Computed values

We ran HSE06 on Al substituting for Ga (site 4 of 4) in HgGa4Sb4Se in R3m (1 in 16) and found that its calculated max. energy gap near EF is 0.583 eV and its calculated gap between the highest occupied and lowest unoccupied levels is 0.583 eV.
When the tetragonal ZnCu3Ni4(100) surface in I4/mmm (d_slab = 7.9 Å) is calculated with PBEsol, the surface energy σ is 2.03 J m-2.
We ran HSE06 on Sn_Sb in tetragonal MnLiSb in P4/nmm (site fraction 1/8) and found that its calculated max. energy gap near EF is 0.738 eV and its calculated gap between the highest occupied and lowest unoccupied levels is 0.000 eV.
When the (11-20) surface of wurtzite MnTe in P63mc (6.6 Å film) is calculated with r²SCAN (remark: not the ground state), the net magnetization is 2.50 μ_B/atom.
When N_B (next to 6 B) in rhombohedral B13C2 (with 1.92% nitrogen) is calculated with r²SCAN, the density of states N(E) averaged over approximately EF ± 0.4 eV is 0.140 states/eV per atom.
We ran r²SCAN on rhombohedral AgRuSr2O6 in R3 and found that its largest atomic spin magnetic moment is 1.194 μ_B.
We ran PBEsol on Pd_As in tetragonal Cu3AsSe4 in I-42m (site fraction 1/4) and found that its density of states N(E) averaged over approximately EF ± 0.4 eV is 0.458 states/eV per atom.
When neutral Vac_Al in tetragonal AlGa2InSb4 in P-42m (supercell of 32 atoms) is calculated with r²SCAN, the average nearest-neighbor outward relaxation at the defect site is -0.256 Å and the greatest distance moved by any host atom is 0.324 Å.